hybrid DFT (HSE06) gives Tl6TaVS8 (P-43m) a theoretical energy band gap of 2.87 eV.
DFT (r2SCAN) gives CaCr2O4 (Fd-3m) a density ρ of 4.23 g cm⁻³, a signed distance to the hull of all other phases (positive above) of 69 meV per atom and an E_coh per atom of 5.57 eV atom⁻¹. In the lab, CaCr2O4 (phase not stated) shows a density of 4.8 g/cm³ (pycnometry).